Within rVV10, InB$_{2}$N$_{2}$P (space group Cm, no. 8) is found to have an average In-site bond length (2 nearest neighbors) of 2.142 Å.